Calculated properties

| Crystal | Space group | System | Theory | Remark | Result |
|---|---|---|---|---|---|
| Cs$_{2}$O$_{8}$Se$_{2}$Sr | R-3m | - | GGA-PBEsol | - | energy of formation -1.6 eV/atom |
| K2NiF4-type Ca$_{2}$O$_{4}$Si | - | substitutional Sn impurity at the Ca site, sublattice concentration 1/10 | optPBE-vdW | - | substitution energy 5.2 eV |
| NiSe$_{2}$ | I4$_{1}$/amd | - | HSE | - | theoretical band gap 0.0 eV |
| CaPd$_{2}$Sb | Pnma | substitutional La impurity at the Ca site, sublattice concentration 1/8 | r2SCAN+SOC | - | density of states within about 0.4 eV of the Fermi level 0.308 states/eV per atom |
| tetragonal rutile O$_{2}$Sn | - | substitutional Si impurity at the O site, sublattice concentration 1/16 | r2SCAN+D3(BJ)-ATM | - | substitution energy 7.0 eV |
| CaY2ZrAs4 | P2/m | Na substituting for Ca, 1 in 4 | r²SCAN | - | density of states within about 0.4 eV of the Fermi level 0.220 states/eV per atom |
| MgCdSSe | P3m1 | (11-20) surface, 6.3 Å film | HSE12 | - | theoretical smallest direct gap 3.692 eV |
| Mg3RhPt2In3 | P-62m | (10-10) surface, 13.3 Å film | r²SCAN | - | density of states within about 0.2 eV of the Fermi level 0.458 states/eV per atom |
| orthorhombic CuGeO$_{3}$ | - | nanosheet, 1-layer slab | r2SCAN+D3(BJ) | not the ground state | net moment 0.2 μB/atom |
| P$_{3}$W$_{2}$ | C2/m | (001) slab, t$_{film}$ = 7.6 Å | r2SCAN+D3(BJ)-ATM+SOC | - | surface energy 2.1 J/m2 |
| CoAuSn6 | R-3 | Fe substituting for Co, 1 in 4 | r²SCAN | - | spin polarisation near the Fermi level -9.43 %; net spin moment of the cell 2.605 μB; largest spin moment on one atom 2.682 μB |
| Li$_{2}$Na$_{2}$O$_{4}$Zr | C2/m | neutral native Li interstitial, 27-atom cell, chemical potentials of the pure elements | GGA-PBEsol | - | defect formation energy 1.4 eV |